DFT results

Formula; Case; Theory; Remark; Log10 of the rate of crossing the barrier in s⁻¹ (from the gas at 1 Torr, per free site, 25 °C); Log10 of the rate of crossing the barrier in s⁻¹ (from the gas at 1 Torr, per free site, 250 °C); Log10 of the rate of crossing the barrier in s⁻¹ (from the gas at 1 Torr, per free site, 600 °C); Log10 of the rate constant of crossing the barrier in s⁻¹ (from the adsorbed state, 25 °C)
α-cristobalite SiO2(101) with 4.9 Cl per nm²; "etch step (*O)2SiCl2 + HF(g) → (*O)SiCl2F + *OH (HF breaking the Si-O back bond; once the site has reacted with 1 HCl), 1.63 nm² cell"; transition-state theory on HSE06-D3(BJ)//r2SCAN+rVV10 with a ωB97M-V cluster correction; r2SCAN+rVV10 missed its lab check on barriers; -18.1; -9.5; -4.8; -11.2